First-principles data

Q: What does DFT-r2SCAN give for the (110) surface of K2SCl6 in C2/m (11.1 Å film)?
A: The electron affinity (EA) is 4.2 eV.